Compound, Symmetry, Functional, Remark, Formation enthalpy [eV per atom]
CoCu4Ni, P3m1, AM05, doubtful: it includes the strain energy of another functional's geometry, 0.03